Relaxed structures from a DFT study of the etch step (*N)3Si(OH) + H2O(g) → (*N)2Si(OH)2 + *NH (H2O breaking the Si-N back bond, with a neighbouring group of the surface as the proton's relay) on β-Si3N4(10-10) with 4.5 NH2 and 4.5 NH per nm²

They can include metastable forms, forms that only their symmetry keeps from distorting, and reference structures, such as a clean host or a free molecule. Many lattices were held, and may come from another functional. Learned potentials proposed many of the starting structures, and made any amorphous part.

A slab (31 H, 53 N, 2 O and 36 Si atoms), relaxed in r2SCAN+rVV10 with the first 48 atoms held:
122
Lattice="11.5584 0 0 -1.5723 11.451 0 0 0 25" pbc="T T F"
H 10.957 0.417 6
H 8.768 2.325 6
H 6.58 4.234 6
H 4.391 6.142 6
H 2.203 8.051 6
H 0.014 9.96 6
H 4.838 0.961 7.159
H 2.649 2.869 7.159
H 0.461 4.778 7.159
H 9.831 6.686 7.159
H 7.642 8.595 7.159
H 5.454 10.504 7.159
Si 10.872 0.317 7.477
Si 8.683 2.225 7.477
Si 6.495 4.134 7.477
Si 4.306 6.042 7.477
Si 2.118 7.951 7.477
Si -0.071 9.859 7.477
N 5.232 0.477 7.955
N 9.247 0.663 7.975
N 3.044 2.386 7.955
N 7.058 2.571 7.975
N 0.855 4.294 7.955
N 4.87 4.48 7.975
N 10.225 6.203 7.955
N 2.681 6.388 7.975
N 8.037 8.111 7.955
N 0.493 8.297 7.975
N 5.848 10.02 7.955
N 9.863 10.205 7.975
N 0.355 1.511 8.179
N 9.725 3.42 8.179
N 7.536 5.328 8.179
N 5.348 7.237 8.179
N 3.159 9.145 8.179
N 0.971 11.054 8.179
Si 1.998 1.187 8.629
Si -0.191 3.095 8.629
Si 9.18 5.003 8.629
Si 6.991 6.912 8.629
Si 4.803 8.82 8.629
Si 2.614 10.729 8.629
Si 6.138 1.516 8.997
Si 3.95 3.425 8.997
Si 1.761 5.333 8.997
Si -0.427 7.242 8.997
Si 8.943 9.15 8.997
Si 6.754 11.059 8.997
N 7.26 0.604 9.935
N 5.069 2.515 9.939
N 2.876 4.421 9.943
N 0.683 6.322 9.932
N 10.05 8.229 9.937
N 7.872 10.143 9.942
N 2.116 1.254 10.364
N -0.067 3.162 10.366
N 9.299 5.081 10.37
N 7.094 6.987 10.366
N 4.91 8.896 10.368
N 2.738 10.813 10.359
Si 3.279 0.39 11.312
Si 1.068 2.261 11.323
Si 10.423 4.158 11.32
Si 8.215 6.073 11.32
Si 6.044 7.996 11.333
Si 3.887 9.924 11.319
Si 0.808 6.435 11.647
Si 7.411 0.766 11.651
Si 5.221 2.675 11.657
Si 3.018 4.577 11.664
Si 10.145 8.346 11.655
Si 8.015 10.291 11.665
N 9.048 0.425 12.112
N 6.857 2.341 12.121
N 4.652 4.25 12.13
N 2.457 6.166 12.12
N 0.185 7.956 12.113
N 9.664 9.951 12.138
N 4.178 1.483 12.277
N 1.974 3.359 12.306
N -0.2 5.204 12.318
N 9.097 7.151 12.324
N 6.987 9.072 12.283
N 4.804 11.017 12.255
N 0.203 1.222 12.421
N 9.552 3.131 12.413
N 7.342 5.046 12.408
N 5.148 6.985 12.433
N 3.054 8.975 12.535
N 0.887 10.87 12.509
Si 10.117 1.548 12.865
Si 7.917 3.473 12.871
Si 5.711 5.396 12.874
Si 3.499 7.333 12.878
Si -0.792 11.084 12.851
H 0.276 4.664 13.034
H 2.371 2.894 13.115
H 9.574 6.63 13.055
H 0.31 8.067 13.124
H 4.342 1.177 13.23
H 7.249 8.701 13.187
H 4.772 10.872 13.254
Si 1.922 9.874 13.488
O 1.082 8.915 14.531
O 2.723 10.954 14.477
N 10.039 1.228 14.565
N 7.842 3.187 14.576
N 5.627 5.115 14.581
N 3.357 7.025 14.581
N -0.849 10.77 14.581
H 0.251 9.428 14.774
H 9.121 1.459 14.94
H 2.417 7.14 14.945
H 9.755 10.823 14.931
H 6.929 3.428 14.956
H 4.71 5.359 14.951
H 1.258 0.007 15.106
H 10.73 1.729 15.113
H 8.547 3.686 15.109
H 6.323 5.629 15.112
H 3.985 7.567 15.165
H 3.034 10.571 15.301

A slab (31 H, 53 N, 2 O and 36 Si atoms), relaxed in r2SCAN+rVV10 with the first 48 atoms held:
122
Lattice="11.5584 0 0 -1.5723 11.451 0 0 0 25" pbc="T T F"
H 10.957 0.417 6
H 8.768 2.325 6
H 6.58 4.234 6
H 4.391 6.142 6
H 2.203 8.051 6
H 0.014 9.96 6
H 4.838 0.961 7.159
H 2.649 2.869 7.159
H 0.461 4.778 7.159
H 9.831 6.686 7.159
H 7.642 8.595 7.159
H 5.454 10.504 7.159
Si 10.872 0.317 7.477
Si 8.683 2.225 7.477
Si 6.495 4.134 7.477
Si 4.306 6.042 7.477
Si 2.118 7.951 7.477
Si -0.071 9.859 7.477
N 5.232 0.477 7.955
N 9.247 0.663 7.975
N 3.044 2.386 7.955
N 7.058 2.571 7.975
N 0.855 4.294 7.955
N 4.87 4.48 7.975
N 10.225 6.203 7.955
N 2.681 6.388 7.975
N 8.037 8.111 7.955
N 0.493 8.297 7.975
N 5.848 10.02 7.955
N 9.863 10.205 7.975
N 0.355 1.511 8.179
N 9.725 3.42 8.179
N 7.536 5.328 8.179
N 5.348 7.237 8.179
N 3.159 9.145 8.179
N 0.971 11.054 8.179
Si 1.998 1.187 8.629
Si -0.191 3.095 8.629
Si 9.18 5.003 8.629
Si 6.991 6.912 8.629
Si 4.803 8.82 8.629
Si 2.614 10.729 8.629
Si 6.138 1.516 8.997
Si 3.95 3.425 8.997
Si 1.761 5.333 8.997
Si -0.427 7.242 8.997
Si 8.943 9.15 8.997
Si 6.754 11.059 8.997
N 7.261 0.612 9.936
N 5.069 2.511 9.933
N 2.873 4.415 9.942
N 0.684 6.322 9.939
N 10.049 8.227 9.94
N 7.871 10.142 9.944
N 2.101 1.248 10.359
N -0.074 3.159 10.362
N 9.294 5.08 10.369
N 7.094 6.989 10.363
N 4.911 8.897 10.369
N 2.75 10.829 10.365
Si 3.258 0.385 11.309
Si 1.052 2.252 11.32
Si 10.417 4.154 11.318
Si 8.207 6.066 11.317
Si 6.032 7.979 11.327
Si 3.874 9.914 11.32
Si 5.218 2.663 11.647
Si 7.4 0.758 11.657
Si 3.006 4.566 11.663
Si 0.814 6.43 11.663
Si 10.148 8.337 11.662
Si 8.012 10.279 11.666
N 9.032 0.406 12.12
N 6.849 2.332 12.124
N 4.638 4.219 12.126
N 2.465 6.149 12.139
N 0.183 7.949 12.128
N 9.653 9.938 12.145
N 4.19 1.462 12.254
N 1.965 3.343 12.299
N -0.209 5.199 12.313
N 9.076 7.155 12.319
N 6.954 9.073 12.302
N 4.828 10.973 12.323
N 0.182 1.215 12.414
N 9.537 3.122 12.397
N 7.315 5.043 12.394
N 5.134 6.965 12.414
N 3.024 8.963 12.505
N 0.869 10.88 12.509
Si 5.678 5.386 12.848
Si 10.099 1.543 12.863
Si 7.908 3.477 12.87
Si 3.491 7.351 12.914
H 5.42 10.362 12.892
Si -0.805 11.08 12.853
H 2.317 2.9 13.139
H 0.222 4.687 13.074
H 9.503 6.668 13.101
H 0.352 8.119 13.124
H 7.301 8.627 13.144
H 4.22 1.237 13.242
Si 1.969 9.932 13.499
H 3.731 11.133 13.916
O 2.89 10.958 14.39
N 5.496 5.091 14.543
N 10.011 1.233 14.56
N 7.862 3.246 14.581
N 3.398 7.283 14.629
O 1.105 9.026 14.552
N -0.878 10.78 14.582
H 4.687 4.566 14.841
H 0.254 9.518 14.775
H 9.088 1.422 14.942
H 9.724 10.8 14.926
H 7.008 3.619 14.987
H 1.206 0.024 15.121
H 10.69 1.731 15.125
H 8.648 3.671 15.061
H 3.523 6.386 15.071
H 2.608 7.759 15.05
H 5.718 5.821 15.206

A slab (31 H, 53 N, 2 O and 36 Si atoms), relaxed in r2SCAN+rVV10 with the first 48 atoms held:
122
Lattice="11.5584 0 0 -1.5723 11.451 0 0 0 25" pbc="T T F"
H 10.957 0.417 6
H 8.768 2.325 6
H 6.58 4.234 6
H 4.391 6.142 6
H 2.203 8.051 6
H 0.014 9.96 6
H 4.838 0.961 7.159
H 2.649 2.869 7.159
H 0.461 4.778 7.159
H 9.831 6.686 7.159
H 7.642 8.595 7.159
H 5.454 10.504 7.159
Si 10.872 0.317 7.477
Si 8.683 2.225 7.477
Si 6.495 4.134 7.477
Si 4.306 6.042 7.477
Si 2.118 7.951 7.477
Si -0.071 9.859 7.477
N 5.232 0.477 7.955
N 9.247 0.663 7.975
N 3.044 2.386 7.955
N 7.058 2.571 7.975
N 0.855 4.294 7.955
N 4.87 4.48 7.975
N 10.225 6.203 7.955
N 2.681 6.388 7.975
N 8.037 8.111 7.955
N 0.493 8.297 7.975
N 5.848 10.02 7.955
N 9.863 10.205 7.975
N 0.355 1.511 8.179
N 9.725 3.42 8.179
N 7.536 5.328 8.179
N 5.348 7.237 8.179
N 3.159 9.145 8.179
N 0.971 11.054 8.179
Si 1.998 1.187 8.629
Si -0.191 3.095 8.629
Si 9.18 5.003 8.629
Si 6.991 6.912 8.629
Si 4.803 8.82 8.629
Si 2.614 10.729 8.629
Si 6.138 1.516 8.997
Si 3.95 3.425 8.997
Si 1.761 5.333 8.997
Si -0.427 7.242 8.997
Si 8.943 9.15 8.997
Si 6.754 11.059 8.997
N 7.261 0.609 9.934
N 5.069 2.513 9.935
N 2.876 4.422 9.941
N 0.685 6.321 9.935
N 10.047 8.226 9.936
N 7.87 10.143 9.944
N 2.119 1.256 10.365
N -0.066 3.163 10.365
N 9.296 5.08 10.371
N 7.09 6.985 10.366
N 4.903 8.883 10.369
N 2.743 10.817 10.361
Si 3.276 0.388 11.314
Si 1.065 2.26 11.323
Si 10.425 4.159 11.319
Si 8.212 6.071 11.32
Si 6.038 7.988 11.335
Si 3.879 9.916 11.319
Si 7.41 0.76 11.651
Si 5.221 2.662 11.651
Si 3.011 4.577 11.661
Si 0.818 6.436 11.654
Si 10.146 8.341 11.654
Si 8.01 10.284 11.668
N 9.042 0.417 12.121
N 6.856 2.337 12.125
N 4.645 4.23 12.116
N 2.47 6.166 12.138
N 0.184 7.952 12.108
N 9.658 9.944 12.14
N 4.184 1.473 12.283
N 1.978 3.35 12.31
N -0.192 5.199 12.315
N 9.09 7.151 12.321
N 6.974 9.069 12.292
N 4.81 11.002 12.258
N 0.196 1.218 12.414
N 9.548 3.129 12.404
N 7.329 5.049 12.411
N 5.149 6.972 12.44
N 3.034 8.974 12.523
N 0.878 10.874 12.509
Si 10.114 1.548 12.863
Si 7.916 3.476 12.87
Si 5.688 5.382 12.851
Si 3.506 7.356 12.916
Si -0.8 11.081 12.852
H 0.266 4.668 13.047
H 2.428 2.843 13.066
H 9.546 6.646 13.076
H 0.323 8.083 13.116
H 4.431 1.092 13.192
H 7.281 8.659 13.165
H 5.021 10.665 13.187
Si 1.917 9.882 13.487
N 5.505 5.044 14.54
O 1.062 8.906 14.502
O 2.698 10.959 14.48
N 10.04 1.238 14.564
N 7.872 3.215 14.581
N 3.424 7.311 14.639
N -0.856 10.769 14.58
H 0.24 9.422 14.765
H 9.126 1.466 14.948
H 4.678 4.56 14.853
H 9.751 10.824 14.936
H 6.987 3.517 14.978
H 2.519 7.511 15.047
H 10.738 1.733 15.109
H 8.617 3.695 15.075
H 3.852 6.518 15.09
H 3.319 10.543 15.087
H -0.309 11.445 15.109
H 5.886 5.648 15.254

A slab (31 H, 53 N, 2 O and 36 Si atoms), relaxed in r2SCAN+rVV10 with the first 48 atoms held:
122
Lattice="11.5584 0 0 -1.5723 11.451 0 0 0 25" pbc="T T F"
H 10.957 0.417 6
H 8.768 2.325 6
H 6.58 4.234 6
H 4.391 6.142 6
H 2.203 8.051 6
H 0.014 9.96 6
H 4.838 0.961 7.159
H 2.649 2.869 7.159
H 0.461 4.778 7.159
H 9.831 6.686 7.159
H 7.642 8.595 7.159
H 5.454 10.504 7.159
Si 10.872 0.317 7.477
Si 8.683 2.225 7.477
Si 6.495 4.134 7.477
Si 4.306 6.042 7.477
Si 2.118 7.951 7.477
Si -0.071 9.859 7.477
N 5.232 0.477 7.955
N 9.247 0.663 7.975
N 3.044 2.386 7.955
N 7.058 2.571 7.975
N 0.855 4.294 7.955
N 4.87 4.48 7.975
N 10.225 6.203 7.955
N 2.681 6.388 7.975
N 8.037 8.111 7.955
N 0.493 8.297 7.975
N 5.848 10.02 7.955
N 9.863 10.205 7.975
N 0.355 1.511 8.179
N 9.725 3.42 8.179
N 7.536 5.328 8.179
N 5.348 7.237 8.179
N 3.159 9.145 8.179
N 0.971 11.054 8.179
Si 1.998 1.187 8.629
Si -0.191 3.095 8.629
Si 9.18 5.003 8.629
Si 6.991 6.912 8.629
Si 4.803 8.82 8.629
Si 2.614 10.729 8.629
Si 6.138 1.516 8.997
Si 3.95 3.425 8.997
Si 1.761 5.333 8.997
Si -0.427 7.242 8.997
Si 8.943 9.15 8.997
Si 6.754 11.059 8.997
N 7.262 0.612 9.932
N 5.07 2.514 9.935
N 2.876 4.415 9.942
N 0.686 6.312 9.93
N 10.039 8.227 9.932
N 7.871 10.145 9.939
N 2.106 1.244 10.367
N -0.071 3.162 10.367
N 9.298 5.079 10.368
N 7.104 6.992 10.368
N 4.921 8.905 10.37
N 2.75 10.831 10.369
Si 3.27 0.392 11.328
Si 1.064 2.26 11.329
Si 10.428 4.166 11.322
Si 8.231 6.076 11.322
Si 6.048 7.992 11.329
Si 3.889 9.929 11.32
Si 7.416 0.777 11.649
Si 5.225 2.69 11.65
Si 3.021 4.581 11.662
Si 0.815 6.449 11.653
Si 10.162 8.358 11.655
Si 8.031 10.301 11.654
H 0.848 8.732 11.751
N 9.051 0.43 12.107
N 6.864 2.353 12.101
N 4.66 4.26 12.128
N 2.465 6.17 12.11
N 0.22 7.997 12.074
N 9.675 9.965 12.113
N 4.204 1.478 12.259
N 1.973 3.366 12.287
N -0.23 5.257 12.305
N 9.121 7.168 12.311
N 6.976 9.09 12.299
N 4.848 10.987 12.318
N 0.208 1.226 12.44
N 9.562 3.144 12.427
N 7.354 5.063 12.422
N 5.149 6.991 12.429
N 3.032 8.971 12.5
N 0.897 10.862 12.537
Si 10.121 1.554 12.879
Si 7.921 3.48 12.874
Si 5.715 5.407 12.883
Si 3.494 7.341 12.881
H 5.446 10.378 12.882
Si -0.787 11.08 12.878
H 7.331 8.646 13.138
H 2.196 3.029 13.215
H 0.097 4.834 13.164
H 9.47 6.741 13.161
H 4.187 1.312 13.258
Si 2.012 9.93 13.566
H 3.766 11.186 13.844
O 2.98 10.962 14.392
N 10.022 1.227 14.57
N 7.824 3.174 14.57
N 5.621 5.13 14.585
N 3.351 7.048 14.58
N -0.903 10.726 14.579
O 1.218 9.045 14.665
H 0.286 9.36 14.759
H 6.903 3.381 14.949
H 2.403 7.196 14.915
H 9.697 10.791 14.913
H 9.106 1.452 14.952
H 4.713 5.404 14.957
H 10.727 1.682 15.14
H 8.515 3.661 15.13
H 6.335 5.609 15.124
H 3.951 7.637 15.151
H -0.343 11.334 15.171
